Simulation summary

compound & symmetry & method & heat of formation [eV per atom] \\
\hline
tetragonal SrRu₂P₂ & No. 139 & r2SCAN meta-GGA & -1.04 \\